First-principles data

[r2SCAN+D3(BJ)] Hf3STe4Se (No. 1): ΔEf = -1.22 eV atom⁻¹
[LDA] α-GeTe (R3m), +1% uniaxial strain along [11-20]: computed minimum direct energy gap = 0.760 eV